First-principles data

We ran HSE06 hybrid DFT on PbCd3SeTe3 [Pmm2] (+1% biaxial strain in the (001) plane) and found that its average volume per atom is 36.7 Å³ per atom.

We ran rVV10 on C26H10N4Se4 [P-1, no. 2] (on the lattice of C26H10N4S4) (remark: doubtful: the gap is so narrow that the bands may be inverted) and found that its directional harmonic mean hole mass ⟨1/mh*⟩⁻¹ is 1.422 mₑ.

When Ge2CuS3 [P-3m1, no. 164] is calculated with PET-OMAD-S (machine-learned potential), the bulk modulus is 87 GPa.

We ran DFT-LDA on Pb2CdSnTe4 [Imma] (Imma order with 46% unlike pairs) (remark: doubtful: it includes the strain energy of another functional's geometry) and found that its total energy with respect to the Cmmm-ordered phase is -16.86 meV atom⁻¹.

When HfCo4Al5 [P4/mmm, no. 123] is calculated with r2SCAN meta-GGA, the average volume per atom is 12.6 Å³ per atom.

We ran r2SCAN-L on CrCo2Ge [Fm-3m, no. 225] and found that its magnetic moment per atom is 1.00 μB per atom.

We ran DFT (PBEsol) on Sc4AgZn2In [R-3m, no. 166] and found that its density of electronic states g(E) within roughly 0.2 eV on either side of the Fermi level is 0.884 states/eV per atom.

We ran PBEsol+DMFT on Sc3TiO [Pm-3m] (on the lattice of Sc3SnO) and found that its calculated band gap Eg is 0.00 eV.